Formula & System & Theory & Shortest adsorbate-to-substrate Al–Ni bond distance [Å] & d_min(Al_ads-Al_surf) [Å] & Shortest adsorbate-to-substrate H–Ni bond distance [Å] & d(Al–C) in the adsorbate [Å] & d(C–H) in the adsorbate [Å] & d(Al–H) in the adsorbate [Å] \\
\hline
AlH(CH3) on Al/Ni-terminated NiAl(110) in the presence of preadsorbed CH3 (5.3 × 10¹⁴ cm⁻²) & slab cell with a surface area of 0.94 nm² & rev-vdW-DF2 & 2.32 & 2.82 & 1.56 & 1.96 & 1.10 & 1.89 \\